First-principles data

Formula & Symmetry & Functional & Result \\
\hline
KLiCrO4 & Pna21 & r2SCAN & effective mass of electrons 14.00 m_0 \\
HfZr4Fe5 & P4/mmm & r2SCAN & largest local spin moment inside an integration sphere 1.44 μB \\
FeKS2 & C2/c & HSE06 & calculated direct band gap 2.63 eV \\
Ga2InZnBa & Imm2 & r2SCAN & ωp 5.10 eV; root mean square (RMS) electron velocity on the Fermi surface 8.21 ×10⁵ m/s; ρ·λ 16.3 ×10⁻¹⁶ Ω m²; plasma frequency along the direction where it is lowest 4.06 eV; ħω_p (max) 5.58 eV; product of bulk resistivity and mean free path (ρ0λ) along the optimal axis 13.9 ×10⁻¹⁶ Ω m² \\